Calculated properties

Np3Pt2Ga9 in Immm by DFT-r2SCAN -> formation energy per atom -0.63 eV atom⁻¹
Li6O2(O2) in P-3m1 by r2SCANh -> calculated energy gap 5.25 eV
AgCl9 in P1 by DFT-PBE -> net magnetic moment μ 0.00 μ_B/atom
LiPbBr3 in Pnma by r2SCAN+rVV10 -> density 5.72 g/cm3, energy relative to competing phases -3 meV atom⁻¹, cohesive energy (E_coh) 3.16 eV atom⁻¹
EuPdGe in P21/c by DFT-r2SCAN -> shear modulus μ 23 GPa, Young's modulus E 62 GPa
B2O3 in P2 by DFT-r2SCAN -> net magnetic moment μ 0.00 μ_B/atom
Dy2MgGe2 in P4/mbm by DFT-PBE (remark: 4f moments left out) -> net magnetic moment μ 0.00 μ_B/atom
GeAsS in P-3m1 by r2SCAN+D4 -> mean atomic volume 21.5 Å3/atom
LiPb2GdS4 in I4/mmm by DFT-r2SCAN -> density 6.01 g/cm3, energy relative to competing phases 51 meV atom⁻¹, cohesive energy (E_coh) 4.20 eV atom⁻¹
BaCo12B6 in R-3m, compare: mixture by DFT (LDA) -> calculated LDA band gap 0.00 eV
NaLiCa2F6 in R3 by DFT-r2SCAN -> calculated minimum direct band gap 7.82 eV
FeOCl-type ZrNI by HSE06 with spin-orbit coupling -> calculated energy gap 2.02 eV